Calculated properties

Crystal & System & Theory & Length of the Ta–F bond that is cleaved in the reaction [angstrom] & Ta-F Mayer bond order (bond broken by the reaction) & Length of the In–C bond that is cleaved in the reaction [angstrom] & In-C Mayer bond order (bond broken by the reaction) & Ta-C internuclear distance for the bond formed in going from reactants to products [angstrom] & MBO(Ta–C) for the bond formed during the reaction \\
\hline
the reactant complex of the gas-phase ligand exchange TaF5 + In(CH3)3 → Ta(CH3)F4 + In(CH3)2F & singlet & ωB97X-D3(BJ) & 1.88 & 0.94 & 2.16 & 1.02 & 3.61 & 0.06 \\